Computed values

Within HSE06, tetragonal AgZn2InSe4 in No. 121 (biaxial ε∥ = -3%, (001) plane) is found to have a lowest optical phonon at the zone centre (negative if imaginary) of 46.17 cm⁻¹.
Within HSEsol, monoclinic Rh3Pt6ZnCd2 in No. 12 is found to have a density of states within about 0.4 eV of the Fermi level of 0.571 states/eV per atom and an energy of mixing from RhPt2Zn and RhPt2Cd in the Cmmm structure of 6.497 meV/atom.
TiGeSi in F222 was studied in LDA (VWN), where its theoretical band gap equals 0.00 eV.
tetragonal LiAgB2Se4 in No. 82 (lattice parameters set to LiAgB2S4 values) was studied in optB86b-vdW, where its theoretical band gap equals 1.61 eV.